Computed values

Calculations on a WMo(100) slab (Cmmm) (t_film = 4.8 Å) with PBE yield a specific surface energy of 3.81 J m-2. Calculations on a Pb2SnS2Se(11-20) slab (P3m1) (t_film = 8.5 Å) with WC (remark: doubtful: it includes the strain energy of another functional's geometry) yield a specific surface energy of 0.43 J m-2. With LAK, we obtain for a Sn3SSe2(10-10) slab (P-3m1) (t_film = 14.4 Å) (remark: doubtful: it includes the strain energy of another functional's geometry) a specific surface energy of -0.07 J m-2. Calculations on a TaNbC2(11-20) slab (P-6m2) (t_film = 4.5 Å) with PET-OMat-S (machine-learned potential) yield a specific surface energy of 2.36 J m-2. Calculations on an aluminium nitride(001) slab (Fm-3m) (t_film = 8.1 Å) with MEAM (force field) yield a specific surface energy of 1.58 J m-2. With MACE-MPA-0 (machine-learned potential), we obtain for a thallium monoselenide(10-10) slab (P63/mmc) (t_film = 17.9 Å) a specific surface energy of 0.06 J m-2. With WC, we obtain for an Al3P2As(010) slab (Imm2) (t_film = 11.8 Å) (remark: doubtful: it includes the strain energy of another functional's geometry) a specific surface energy of 0.98 J m-2. Calculations on the (010) surface of Ca2AgZn (Amm2) (8.1 Å film) with PBE (remark: doubtful: it includes the strain energy of another functional's geometry) yield a specific surface energy of 0.89 J m-2. With PBEsol, we obtain for a barium tellurite(001) slab (P21/m) (t_film = 6.8 Å) a specific surface energy of 0.17 J m-2. With PBEsol, we obtain for a RuNiAl2(110) slab (P4/mmm) (t_film = 4.2 Å) a specific surface energy of 2.31 J m-2. With PBEsol, we obtain for a Ga2NAs(110) slab (C2/m) (t_film = 10.2 Å) a specific surface energy of 0.88 J m-2. Calculations on a lanthanum copper oxysulfide(100) slab (P4/nmm) (t_film = 3.9 Å) with r2SCAN yield a specific surface energy of 0.83 J m-2. With PBEsol, we obtain for a Hf2TiN3(10-10) slab (P-3m1) (t_film = 5.4 Å) a specific surface energy of 2.95 J m-2. With PBE, we obtain for an YScN2(010) slab (C2/m) (t_film = 6.7 Å) a specific surface energy of 2.04 J m-2. Calculations on a bismuth orthophosphate(001) slab (Cmcm) (t_film = 3.6 Å) with PET-MAD-S 1.6 (machine-learned potential) yield a specific surface energy of 0.43 J m-2. With PBEsol, we obtain for a wurtzite-derived magnesium germanium nitride(100) slab (t_film = 8.3 Å) a specific surface energy of 1.74 J m-2. Calculations on an IrCoAl2(110) slab (Fm-3m) (t_film = 16.5 Å) with LDA (remark: doubtful: it includes the strain energy of another functional's geometry) yield a specific surface energy of 2.29 J m-2. Calculations on a L11 NiCu(11-20) slab (t_film = 6.2 Å) with PBEsol yield a specific surface energy of 2.42 J m-2. Calculations on a HfCoNiSi2(100) slab (I-4m2) (t_film = 3.7 Å) with PBE (remark: doubtful: it includes the strain energy of another functional's geometry) yield a specific surface energy of 2.11 J m-2. With PBE, we obtain for a WCu(110) slab (P4/mmm) (t_film = 11.2 Å) a specific surface energy of 2.44 J m-2. Calculations on a bcc columbium(110) slab (t_film = 7.0 Å) with PBEsol (remark: doubtful: it includes the strain energy of another functional's geometry) yield a specific surface energy of 2.38 J m-2. In experiments on Nb (Im-3m), the mean surface energy is 2.1 J/m² (high temperature, printed temperature unit doubtful). With PET-MAD-S 1.6 (machine-learned potential), we obtain for a MgLaHg2(110) slab (Fm-3m) (t_film = 5.3 Å) a specific surface energy of 0.78 J m-2. With PBEsol, we obtain for a cobalt metal(001) slab (Fm-3m) (t_film = 5.2 Å) a specific surface energy of 2.99 J m-2. Measurements on Co (Fm-3m) find a mean surface energy of 1.95 J/m² (solid at melting point). Calculations on the (100) surface of AgCuIn4 (I422) (10.2 Å film) with MACE-MPA-0 (machine-learned potential) yield a specific surface energy of 0.49 J m-2. Calculations on a MnP-type nickel monosilicide(001) slab (Pnma) (t_film = 11.0 Å) with RPBE (remark: doubtful: it includes the strain energy of another functional's geometry) yield a specific surface energy of 1.86 J m-2. With LAK, we obtain for a CsSbO2(001) slab (C2/c) (t_film = 7.1 Å) (remark: doubtful: it includes the strain energy of another functional's geometry) a specific surface energy of 0.30 J m-2. Calculations on the (100) surface plane of titanium(IV) oxide(B) (t_film = 5.8 Å) with PBE+U yield a specific surface energy of 0.51 J m-2. Experiment gives TiO2 (rutile, P42/mnm) a mean surface energy of 2.2 J/m² (surface enthalpy). With LDA, we obtain for the (001) surface plane of moganite (silicon(IV) oxide) (C2/c) (t_film = 10.3 Å) a specific surface energy of 2.45 J m-2. Experimentally, SiO2 (amorphous) has a mean surface energy of 0.27 J/m² (surface enthalpy). Calculations on an InAlPSb(11-20) slab (R3m) (t_film = 8.5 Å) with PET-MAD-S 1.6 (machine-learned potential) yield a specific surface energy of 0.62 J m-2. Calculations on a Sr2ScVO6(100) slab (I4/m) (t_film = 11.1 Å) with PBEsol yield a specific surface energy of 0.95 J m-2. With PBE, we obtain for an In3PSb2(010) slab (Imm2) (t_film = 6.7 Å) (remark: doubtful: it includes the strain energy of another functional's geometry) a specific surface energy of 0.40 J m-2. With PBE+D3(BJ), we obtain for an α-gallium sesquioxide(0001) slab (t_film = 9.1 Å) (remark: doubtful: it includes the strain energy of another functional's geometry) a specific surface energy of 1.23 J m-2.